DFT results

NH2/H-terminated Si(100)-(2×1) (one of each per dimer, all NH2 on the same side of the dimer row), reaction N-H* + MoO2Cl2 → N-MoO2Cl* + HCl at a full inhibitor layer of butanethiol (bound by BuSH + NH2* → C4H9S* + NH3; 3.4 per nm²), less one molecule per cell,, 1.18 nm² cell / r²SCAN+rVV10 (remark: not checked against measurements) / energy of the adsorbed products relative to the separated reactants 0.04 eV / net reaction energy with reactants and products at infinite separation 0.32 eV
Cu(111) (clean surface), full inhibitor layer of CF3C2H4SH (bound by CF3C2H4SH → C3H4SF3* + ½ H2), 1.48 nm² cell, 6.1 molecules per nm² / r²SCAN+rVV10 (remark: this method missed its lab check on layers' densities and losses) / average ΔE of reaction per molecule -1.46 eV